Crystal	Symmetry	Case	Method	Result
La2Ni4ZnSb3	P-4m2	-	r²SCAN	colour CIELAB (L*) 73; colour CIELAB (a*) -4; colour CIELAB (b*) 6; colour CIELAB (C*) 8
HfTa₅C₆	C2/m	-	r²SCAN	electrons per atom (filled shells, Hf 5d) 2.9; electrons per atom (filled shells, Ta 5d) 3.7; electrons per atom (filled shells, C 2p) 3.4; band centre from the Fermi level (filled shells, C 2p) -4.78 eV
Sr₂SnMoO₆	P2₁/c	119Sn Mössbauer spectrum	r²SCAN	isomer shift against CaSnO3 or SnO2 (Sn) 0.10 mm/s; quadrupole splitting (Sn) 0.39 mm/s; field gradient Vzz (Sn) -4.71 ×10²¹ V/m²; field gradient's asymmetry (Sn) 0.14
Ba₂YAlO₅	P2₁/c	-	r2SCAN shifted to the HSE06 gap	onset of direct absorption at 1 per μm 5.60 eV; calculated onset above band gap 0.23 eV; onset of direct absorption at 10 per μm 6.25 eV; direct absorption at 589 nm 0.00 per μm; efficiency of an ideal solar cell 0.5 μm thick by direct absorption 0.0 %
Sr₃PdCu	P2₁/m	-	r²SCAN	plasma frequency 3.16 eV; rms Fermi velocity 4.62 ×10⁵ m/s; resistivity times mean free path 24.2 ×10⁻¹⁶ Ω m²; lowest plasma frequency 2.83 eV; highest plasma frequency 3.45 eV; resistivity times mean free path along best axis 21.6 ×10⁻¹⁶ Ω m²
Ca2Pt5Ge3	Ibam	-	r²SCAN	nearest neighbours (Pt–Ge) 2.40 Å; nearest neighbours (Ca–Pt) 3.13 Å
Y4NiSe3	Cmmm	-	r²SCAN	volume 24 Å³/atom
CrCo2InC	P4/mmm	-	r²SCAN	absorption of a small sphere in water (400 to 700 nm) 16 μm²/μm³; absorption of a small sphere in water (700 to 1350 nm) 4.9 μm²/μm³
Ni₅SnTe₂	I4/mmm	-	r2SCAN+rVV10	volume 17 Å³/atom
Ti₇S₁₂	P-1	-	r²SCAN	plasma frequency 1.83 eV; rms Fermi velocity 2.34 ×10⁵ m/s; resistivity times mean free path 36.6 ×10⁻¹⁶ Ω m²; lowest plasma frequency 0.59 eV; highest plasma frequency 2.56 eV; resistivity times mean free path along best axis 19.5 ×10⁻¹⁶ Ω m²
La₃Pt₂Sn₇	Cmmm	-	r²SCAN	energy of formation -0.8 eV/atom
LaAuZn₄	Cmcm	-	r²SCAN	nearest neighbours (Zn–Zn) 2.48 Å; nearest neighbours (Au–Zn) 2.55 Å; nearest neighbours (La–Zn) 3.06 Å
La₂PdO₄	P4/ncc	-	r2SCAN with spin–orbit coupling	valence spin splitting 0.00 meV; valence spin splitting coefficient α 0.00 eV Å; conduction spin splitting 0.00 meV; conduction spin splitting coefficient α 0.00 eV Å
Pt₃Cu₄Zn	Immm	-	r²SCAN	unscreened plasma energy of free electrons 5.10 eV; least unscreened plasma energy over polarisations 4.48 eV; plasmonic quality −ε1/ε2 at 633 nm 0.48; sunlight absorbed by an opaque piece 33 %; daylight through a 10 nm film 21 %; width of hyperbolic range 0.00 eV
Ca₂LaAg₂Al₇	R-3m	-	r²SCAN	interband ε2 (3 eV) 16; interband ε2 (5 eV) 5.1
La3Co7Ni2	R-3m	-	r²SCAN	states at the Fermi level 0.32 per eV per atom
Mg2Cu7Al12	P-6	-	r²SCAN	mean Bader charge (Mg) 1.59 e; mean Bader charge (Cu) -2.46 e; mean Bader charge (Al) 1.17 e
CrOF	Pmmn	-	r2SCAN+U+rVV10	mean Bader basin volume (Cr) 7.8 Å³; mean Bader basin volume (O) 11.4 Å³; mean Bader basin volume (F) 13.0 Å³
Ta₂MnRu₃	P4/mmm	-	r²SCAN	field gradient Vzz (Ta) 6.46 ×10²¹ V/m²; field gradient's asymmetry (Ta) 0.00; quadrupole coupling size (Ta) 495 MHz; highest NQR line (Ta) 106 MHz; field gradient Vzz (Mn) -0.02 ×10²¹ V/m²
InCrVCl₆	P312	-	r2SCAN+U+rVV10	volume 26 Å³/atom
C₁₂H₃₂CaO₁₉	C2	-	r2SCAN+rVV10	distance to the next valence band 0.01 eV
Sc₂Rh₅GeSi₂	P4/mbm	-	r²SCAN	permittivity at 633 nm (ε1) 6.3; permittivity at 633 nm (ε2) 16
CrCo₃As₄	Pm	-	r²SCAN	electrons per atom (filled shells, Cr 3d) 5.1; band centre from the Fermi level (filled shells, Cr 3d) -2.38 eV; electrons per atom (filled shells, Co 3d) 7.9; band centre from the Fermi level (filled shells, Co 3d) -2.05 eV; electrons per atom (filled shells, As 4s) 1.7; band centre from the Fermi level (filled shells, As 4s) -11.84 eV
Li₂US₄	Imma	-	r2SCAN shifted to the HSE06 gap with spin–orbit coupling	refractive index at 589 nm (along a) 2.59; refractive index at 589 nm (along b) 3.32; refractive index at 589 nm (along c) 3.01